Crystal, System, Method, Remark, Result
amorphous In-Ga-Zn-O (In:Ga:Zn = 1:1:2), "O atom (bonded to 2 Ga and 1 Zn; 3.21 Å from the defect) at an O vacancy holding one H (charge +1; as H on metal; the missing O was bonded to 1 In and 2 Zn; nearest metals Zn at 1.8 Å, Zn at 1.9 Å, In at 2.8 Å, Zn at 2.8 Å and Zn at 3.3 Å)", HSE06 on r2SCAN geometries, such values missed their lab check; a learned potential made the glass, ¹⁷O NMR quadrupolar coupling parameter C_Q 4.05 MHz
HfO2/SiO2 on Si(110), "O atom (bonded to 2 Si at 1.61 to 1.67 Å with an angle of 139°; 3.3 Å from the defect's centre; 0.7 Å into the amorphous SiO2 from the Si/SiO2 interface at the channel's upper face) at a Si dangling bond (backed by three Si, a centre of the Pb family) (charge 0; spin moment 1 μB; 0.8 Å into the Si from the Si/SiO2 interface at the channel's upper face) in a stack", HSE06 ΔSCF, atoms' shifts narrowly missed their lab check; one small model of the interface; the mean of any spin-split line, "ΔBE of O 1s (reference: mean line inside the a-SiO2 on top of the channel, defect absent) -0.42 eV"
amorphous In-Ga-Zn-O (In:Ga:Zn = 2:1:1), "Zn atom (bonded to 4 O and 1 H; to 4 O without the defect; 1.87 Å from the defect) at interstitial H (charge -1; as H on metal; nearest metals In at 1.8 Å, Zn at 1.9 Å, Zn at 1.9 Å, Zn at 2.3 Å and Ga at 3.2 Å)", HSE06 on r2SCAN geometries, such values missed their lab check; a learned potential made the glass; usually not the lowest form at this charge, C_Q (e²qQ/h) of ⁶⁷Zn 21.5 MHz
clean Co(0001) surface, "(cyclopentadienyl)trimethoxohafnium adsorbed, 0.84 nm² periodic slab model", r2SCAN+rVV10, crowded by its periodic images, "Δμ per cell on adsorption (positive for positive end outward) 0.68 e Å; work function change upon adsorption -1.44 eV; zero-point correction to the adsorption energy, ΔE_ZPE 0.03 eV; harmonic-limit adsorption entropy at 250 °C, 1 bar -255 J/(mol K)"
gas-phase reaction NbF5 → NbF4 + F, -, a collision-limit estimate on PBE0-D3(BJ), not checked against measurements, log10 of the upper-bound first-order rate constant (s⁻¹) in the high-pressure limit at 200 °C -37.7; log10 of the upper-bound first-order rate constant (s⁻¹) in the high-pressure limit at 300 °C -28.0; log10 of the upper-bound first-order rate constant (s⁻¹) in the high-pressure limit at 400 °C -21.2
methylated amorphous SiO2 with 2.8 × 10¹⁴ Si-CH3/cm² and 1.4 × 10¹⁴ OH/cm² (SiOCH model), "reaction O-H* + WCl5 → O-WCl4* + HCl, 1.45 nm² periodic slab model", HSE06-D3(BJ)//r2SCAN+rVV10 with a ωB97M-V cluster correction, not checked against measurements; one patch of a glass that a learned potential made; the slab may have a lower form, reaction energy from the separated reactants to the adsorbed products -0.88 eV; ΔE_rxn (separated reactants → separated products) -0.70 eV; desorption energy of the gaseous by-product 0.18 eV
the gas-phase dissociation SiHClBrI → SiHBrI + Cl, -, CCSD(T)//ωB97X-D3(BJ), not checked against measurements, bond dissociation energy at 0 K 4.53 eV
gaseous Si(NMe2)4, name: tetrakis(dimethylamino)silane, r2SCAN-D4//ωB97X-D3(BJ), not checked against measurements, VIE 6.87 eV; adiabatic ionization energy 6.76 eV
a Si dangling bond (backed by three O) with added H near the interface of nitrided SiO2 on Si0.75Ge0.25(110) strained to Si, 6.1 Å into the amorphous SiO2 from interface 1, hybrid DFT (HSE06), one site in one model, total spin moment in charge state 0 0.00 Bohr magnetons
gaseous Ga(SMe)3, name: tris(methanethiolato)gallium, ωB97X-D3(BJ), -, stockholder (Hirshfeld) charge on Ga 0.36 e; Hirshfeld charge on each methanethiolato ligand -0.12 e
a-InZnO (In:Zn = 1:5), "O vacancy holding one H (charge 0; as H on metal; the missing O was bonded to 1 In and 2 Zn; nearest metals In at 1.7 Å, Zn at 2.2 Å, Zn at 2.5 Å, Zn at 2.6 Å and Zn at 3.1 Å)", hybrid DFT (HSE06), not checked against measurements; a learned potential made the glass, energy relative to the average of the two neighboring charge states (positive if this form is never stable) 0.40 eV
"hydroxylated monoclinic ZrO2(-111), with 4.5 bridging OH per nm²", "reaction MoCl5 → MoCl4* + Cl*, 1.33 nm² cell", rev-vdW-DF2//r2SCAN+rVV10, r2SCAN+rVV10 missed its lab check on barriers; an unconfirmed saddle; other bonds change too; the saddle may be that of another motion, transition-state energy relative to the separated reactants -2.48 eV